Simulation summary

Mn at the Σ3 (111)[1-10] symmetric tilt grain boundary (coherent twin) in fcc Cu, substituting for Cu, 3.01 solute atoms per nm² by PBEsol + Landauer transport (remark: the same calculation in r2SCAN missed its lab check on pure metals' clean boundaries; the solute hardly binds there; the solute's site lies off the boundary plane; what a magnetic solute adds depends strongly on the functional; may not be converged) → specific resistance, ↑ spin channel only 0.121 fΩ m², spin-down resistance-area product 0.669 fΩ m²